Computed values

Compound & Case & Theory & Remark & Transition-state energy (relative to the separated reactants) [eV] & Activation barrier (from the adsorbed state) [eV] & Shift of the transition-state energy by the inhibitor (inhibited less uninhibited surface, each at its best site) [eV] & Reaction energy (from the separated reactants to the adsorbed products) [eV] & Reaction energy (from the separated reactants to the separated products) [eV] \\
\hline
amorphous HfO2 with 6.7 OH per nm² & reaction O-H* + ZnEt2 → O-ZnEt* + C2H6 (ZnEt2 = diethylzinc) at a full inhibitor layer of aniline (bound by aniline + OH* → C6H6N* + H2O; 4.2 per nm²), 1.19 nm² cell & r²SCAN+rVV10 & not checked against measurements; one patch of a glass that a learned potential made & 0.67 & 1.30 & 1.13 & -1.21 & -1.30 \\